According to MS1, Tl2Al2P2SbAs (Pmm2) (1 + 1 superlattice) has a heat of formation of -0.11 eV/atom.
At the r²SCAN level, W2IrPt (P2/m) (2 + 2 superlattice) shows a heat of formation of -0.29 eV/atom.
At the r²SCAN level, GeSe2 (I-42d) shows an elastic constant C44 of 23.13 GPa, a ν (Hill average) of 0.233, a polycrystalline longitudinal elastic wave velocity vl of 2.860 km/s, a vt (polycrystal) of 1.688 km/s and a θD^el of 183.1 K.
At the MACE-MPA-0 (machine-learned potential) level, Ru2Ge (Pnma) shows a compression modulus of 278 GPa.
At the GGA-PBEsol level, CrMoP2 (P-3m1) (3 + 3 superlattice) shows a mean atomic volume of 13.1 Å3/atom.
At the SevenNet-l3i5 (machine-learned potential) level, La2NiPtGe4 (Amm2) (1 + 1 superlattice) shows a heat of formation of -0.88 eV/atom.
At the GGA-PBEsol level, Mg2ZnCdSSe3 (Cm) (2 + 2 superlattice) shows a me* of 0.14 m0.
At the LDA level, Ta4WRu3 (P4/mmm) (remark: doubtful: it includes the strain energy of another functional's geometry) shows a heat of formation of -0.26 eV/atom.
At the PET-OMat-S (machine-learned potential) level, Cr2Ga (I4/mmm) shows an elastic constant C44 of 93.97 GPa, a largest normal-mode wavenumber at the simulation cell's Brillouin-zone center of 305.1 cm⁻¹, a ν (Hill average) of 0.230, a polycrystalline longitudinal elastic wave velocity vl of 5.685 km/s, a vt (polycrystal) of 3.365 km/s and a θD^el of 476.9 K.
At the GGA-PBEsol level, InGaAsSb (P2221) shows a heat of formation of -0.13 eV/atom.
At the PET-OMat-S+D3(BJ) (machine-learned potential) level, AgPN2 (I-42d) shows a modulus of rigidity (Hill average) of 83.19 GPa, a modulus of elasticity (Hill average) of 217.3 GPa, an elastic constant C11 of 299.6 GPa, an elastic constant C12 of 110.8 GPa, an elastic constant C13 of 152.3 GPa and an elastic constant C33 of 253.2 GPa.
According to GGA-PBEsol, Mg2LiY (P4/mmm) (2 + 2 superlattice) has a D(E) averaged from about 0.4 eV below to about 0.4 eV above EF of 0.718 states/eV per atom.
According to r²SCAN, ScInAl2Sb4 (P3m1) (1 + 1 superlattice) has a heat of formation of -0.23 eV/atom.
According to PBEsol+D3, BaSrCaMg (P4mm) (1 + 1 superlattice) has a D(E) averaged from about 0.4 eV below to about 0.4 eV above EF of 1.170 states/eV per atom.
According to r²SCAN, PdCd2Cu2Au2 (Pmm2) (1 + 1 superlattice) (remark: doubtful: the cells may differ in a second way, such as a distortion that only some of them made, so their differences needn't come from the stated change) has a mean Cu–neighbor distance (8 nearest neighbors) of 2.704 angstrom and a mean Cd–neighbor distance (8 nearest neighbors) of 2.825 angstrom.
At the r²SCAN level, Hf2ZrTiC2Si2 (Pm) (1 + 1 superlattice) shows a ρ of 8.128 g/cm3, a mean nearest-neighbour distance of 2.266 angstrom, a length of lattice vector a of 4.892 angstrom, a b lattice parameter of 3.314 angstrom, a unit-cell edge length c of 7.350 angstrom and a β (conventional cell) of 98.84 degrees.